First-principles data

r2SCAN+rVV10 gives a 1T-PtSe2-monolayer-supported Fe3 cluster (prior to any reaction with the substrate) (remark: this method missed its lab check; rests on an intact structure that is metastable against reacting with the surface) an energy change on going from the flat-lying to the heaped or upright form of 0.43 eV.
r2SCAN+rVV10 gives a 6-atom Mn cluster on hydroxylated monoclinic HfO2(-111), with 2.3 terminal OH and 2.3 bridging OH per nm² (unreacted with the surface) (remark: this method missed its lab check; rests on an intact structure that is metastable against reacting with the surface; the flat form isn't level) an energy change on going from the flat-lying to the heaped or upright form of -0.67 eV.
PBEsol predicts that Re_4 on single-layer MoS2 (prior to any reaction with the substrate) (remark: the same calculation in r2SCAN+rVV10 missed its lab check; rests on an intact structure that is metastable against reacting with the surface) has an energy change on going from the flat-lying to the heaped or upright form of -1.67 eV.
PBEsol predicts that a supported Mn_4 cluster on NH2- and NH-covered β-Si3N4(10-10) (4.5 and 4.5 per nm², respectively) (prior to any reaction with the substrate) (remark: the same calculation in r2SCAN+rVV10 missed its lab check; may include a change of the surface itself; its magnetic state differs between methods; the flat form isn't level) has an energy change on going from the flat-lying to the heaped or upright form of -0.29 eV.
r2SCAN+rVV10 predicts that a 3-atom Co cluster on α-cristobalite SiO2(101) with 4.9 NH2 per nm² (unreacted with the surface) (remark: this method missed its lab check; may include a change of the surface itself; the surface is metastable, as it has a lower form; the flat form isn't level) has an energy change on going from the flat-lying to the heaped or upright form of 0.13 eV.
r2SCAN+rVV10 gives a 5-atom Sb cluster on monolayer MoSe2 (unreacted with the surface) (remark: this method missed its lab check) an energy change on going from the flat-lying to the heaped or upright form of -0.93 eV.
r2SCAN+rVV10 gives Zn_3 on bare Ge(100)-p(2×2) with tilted (buckled) dimers (prior to any reaction with the substrate) (remark: this method missed its lab check; may include a change of the surface itself) an energy change on going from the flat-lying to the heaped or upright form of 0.79 eV.
rev-vdW-DF2 gives a 1T-HfS2-monolayer-supported In4 cluster (prior to any reaction with the substrate) (remark: the same calculation in r2SCAN+rVV10 missed its lab check; a larger cell may hold a lower, longer shape) an energy change on going from the flat-lying to the heaped or upright form of 0.98 eV.
PBEsol predicts that a 4-atom Cu cluster on TiN(111) terminated by a complete NH layer at the positions of the next N layer (prior to any reaction with the substrate) (remark: the same calculation in r2SCAN+rVV10 missed its lab check; rests on an intact structure that is metastable against reacting with the surface; an idealized termination) has an energy change on going from the flat-lying to the heaped or upright form of -0.84 eV.
HSE06+D3(BJ)//r2SCAN+rVV10 predicts that Co 4-mer on Si(111) with a complete CH3 termination of one CH3 on every top Si atom (prior to any reaction with the substrate) (remark: the same calculation in r2SCAN+rVV10 missed its lab check; may include a change of the surface itself; an atom lies within the surface; the lowest form lies wholly beneath the top layer; the two forms lie at unlike depths, so it's no preference of shape; its magnetic state differs between methods; the flat form isn't level) has an energy change on going from the flat-lying to the heaped or upright form of 2.86 eV.
PBEsol gives Re_6 on clean W-terminated WC(0001) (prior to any reaction with the substrate) (remark: the same calculation in r2SCAN+rVV10 missed its lab check) an energy change on going from the flat-lying to the heaped or upright form of 1.48 eV.
rev-vdW-DF2 gives a 1T-SnS2-monolayer-supported Au4 cluster (prior to any reaction with the substrate) (remark: the same calculation in r2SCAN+rVV10 missed its lab check) an energy change on going from the flat-lying to the heaped or upright form of -0.63 eV.
PBEsol gives Zn_2/RuAl(110) (clean surface) (prior to any reaction with the substrate) (remark: the same calculation in r2SCAN+rVV10 missed its lab check) an energy change on going from the flat-lying to the heaped or upright form of 1.61 eV.
PBEsol gives Zn_4/hydroxylated α-Al2O3(0001) with 15.3 μ-OH per nm² (prior to any reaction with the substrate) (remark: the same calculation in r2SCAN+rVV10 missed its lab check; the flat form isn't level) an energy change on going from the flat-lying to the heaped or upright form of -0.69 eV.
rev-vdW-DF2 predicts that a 5-atom Re cluster on bare wurtzite ZnO(10-10) (unreacted with the surface) (remark: the same calculation in r2SCAN+rVV10 missed its lab check; rests on an intact structure that is metastable against reacting with the surface; the flat form isn't level) has an energy change on going from the flat-lying to the heaped or upright form of -1.51 eV.
r2SCAN+rVV10 predicts that Bi_6 on single-layer MoTe2 (prior to any reaction with the substrate) (remark: this method missed its lab check; the flat form isn't level) has an energy change on going from the flat-lying to the heaped or upright form of -1.71 eV.
HSE06+D3(BJ)//r2SCAN+rVV10 predicts that a 4-atom Fe cluster on bare GaN(10-10) (unreacted with the surface) (remark: the same calculation in r2SCAN+rVV10 missed its lab check; rests on an intact structure that is metastable against reacting with the surface; the flat form isn't level) has an energy change on going from the flat-lying to the heaped or upright form of 0.92 eV.
PBEsol predicts that Re ad-cluster of 4 atoms on Pt(111) (prior to any reaction with the substrate) (remark: the same calculation in r2SCAN+rVV10 missed its lab check) has an energy change on going from the flat-lying to the heaped or upright form of 1.07 eV.
RPBE predicts that Mg ad-cluster of 4 atoms on Ti(0001) (prior to any reaction with the substrate) (remark: the same calculation in r2SCAN+rVV10 missed its lab check; a larger cell may hold a lower, longer shape; the slab's magnetism may be an artefact; the heaped form may be barely stable, or a saddle) has an energy change on going from the flat-lying to the heaped or upright form of 1.04 eV.
rev-vdW-DF2 gives the Sb_3 cluster supported on bare rutile TiO2(110) (prior to any reaction with the substrate) (remark: the same calculation in r2SCAN+rVV10 missed its lab check; depends on the slab's thickness) an energy change on going from the flat-lying to the heaped or upright form of 1.00 eV.
PBEsol predicts that Cu4 on θ-TaN(0001) terminated by a full NH layer in place of the next N (prior to any reaction with the substrate) (remark: the same calculation in r2SCAN+rVV10 missed its lab check; rests on an intact structure that is metastable against reacting with the surface; the flat form may be barely stable, or a saddle; an idealized termination) has an energy change on going from the flat-lying to the heaped or upright form of -1.63 eV.
r2SCAN+rVV10 gives In ad-cluster of 6 atoms on Rh(111) (prior to any reaction with the substrate) (remark: this method missed its lab check; a larger cell may hold a lower, longer shape; the program warned about an electronic state; the slab's magnetism may be an artefact) an energy change on going from the flat-lying to the heaped or upright form of 1.22 eV.
PBEsol gives Zn_6/ZrN(100) (clean surface) (prior to any reaction with the substrate) (remark: the same calculation in r2SCAN+rVV10 missed its lab check; a larger cell may hold a lower, longer shape; the flat form isn't level) an energy change on going from the flat-lying to the heaped or upright form of 0.22 eV.
PBEsol gives the Zn_2 cluster on Ru(0001) with a 1/4 ML (2×2) O overlayer in hcp hollow sites (prior to any reaction with the substrate) (remark: the same calculation in r2SCAN+rVV10 missed its lab check) an energy change on going from the flat-lying to the heaped or upright form of 1.02 eV.